DFT results

| compound | system | theory | remark | d(C–H) at the transition state for the bond being cleaved [Å] | magnitude of the TS imaginary frequency with the slab atoms held fixed [cm-1] | total net Bader charge of the adsorbed species in the TS geometry [e] | zero-point vibrational energy correction to the forward reaction barrier [eV] |
|---|---|---|---|---|---|---|---|
| (CH3)3CNH2* → CH3C(CH2)(CH3)NH2* + H* on ethylbenzene-precovered Mo(110) (1.7 molecules/nm²) | 1.75 nm² cell, PhEt: ethylbenzene | rev-vdW-DF2 | the layer rearranges into a higher form than its reference, and a lower one may exist; the search may have missed a lower arrangement of the layer | 1.52 | 1040 | -0.38 | -0.17 |